Simulation summary

With r2SCAN, we obtain for Lu2VN2S2 [No. 142] (face: (0 0 1)) a weighted surface energy of the Wulff shape of 0.51 J m-2, a surface area fraction of the dominant form on the equilibrium crystal shape of 66 %, a flatness of the minimum-surface-energy crystal shape of 3.76, an elongation of the equilibrium morphology of 1, a Wulff shape sphericity Ψ of 0.67 and an energy of formation for a particle 5 nanometres in size of -1.730 eV atom⁻¹.
Calculations on the (1 0 0) face of Pd5B2 [No. 15] (slab: large) with BEEF-vdW, on RPBE's structures yield a ΔE_ads of H* (DFT, BEEF-vdW) of -0.03 eV, a ΔE_ads of S* (DFT, BEEF-vdW) of -1.18 eV and a BEEF-vdW adsorption energy of H relative to that of S of 1.14 eV.
Calculations on Sc3NiSi3 [No. 12] with r2SCAN yield a mass per unit volume of 3.96 g/cm^3, a formation energy ΔEcp relative to the most competing phases of -1 meV atom⁻¹, an E_coh of 5.27 eV atom⁻¹ and a DOS at EF of 0.47 per eV per atom.
Calculations on the (1 2 0) face of BeGeP2 [No. 33] with r2SCAN yield an E_vac − E_VBM of 5.33 eV.